| crystal | space group | system | theory | electron affinity (EA) [eV] |
|---|---|---|---|---|
| ordered In0.5Ga0.25Al0.25As0.75P0.25 (010) surface | Cm | 10.3 Å thick layer | r2SCAN+D3(BJ) | 4.17 |